SiOCH, modeled as methylated amorphous SiO2 with 2.8 Si-CH3 and 1.4 OH per nm², reaction O-H* + SiMe(NMe2)3 → O-SiMe(NMe2)2* + HNMe2 (SiMe(NMe2)3 = tris(dimethylamino)(methyl)silane), 1.45 nm² cell, gas at 10 Pa | transition-state theory on ωB97M-V//r2SCAN+rVV10 (remark: r2SCAN+rVV10 missed its lab check on sticking probabilities; one patch of a glass that a learned potential made; the slab may have a lower form) | Arrhenius activation energy of the reaction from the adsorbed state at 250 °C 0.61 eV | log10 of the surface reaction rate constant relative to the adsorbed state, k in s⁻¹, T = 250 °C 4.7 | decadic logarithm of the reverse reaction rate constant, k in s⁻¹, at 250 °C -2.5 | log10 of the reactive sticking coefficient at 250 °C -6.1
amorphous Si3N4 with 4.3 NH2 and 4.3 NH per nm², reaction Ru(tmm)(CO)3 → Ru(tmm)(CO)2* + CO (Ru(tmm)(CO)3 = tricarbonyl(trimethylenemethane)ruthenium) at a full inhibitor layer of benzotriazole (bound by benzotriazole + NH2* → C6H4N3* + NH3; 3.4 per nm²), less one molecule per cell,, 1.16 nm² cell, gas at 10 Pa | transition-state theory on r2SCAN+rVV10 (remark: not checked against measurements; an unconfirmed saddle; its edge-sharing tetrahedra may be unusually reactive; one patch of a glass that a learned potential made; the slab has a lower form; with estimated vibrations) | Arrhenius activation energy of the reaction from the adsorbed state at 250 °C 1.90 eV | log10 of the forward prefactor in s⁻¹ at 250 °C, with the adsorbed state as the initial state 13.5 | log10 of the surface reaction rate constant relative to the adsorbed state, k in s⁻¹, T = 250 °C -4.8 | decadic logarithm of the reverse reaction rate constant, k in s⁻¹, at 250 °C 6.4 | log10 of the reactive sticking coefficient at 250 °C -16.3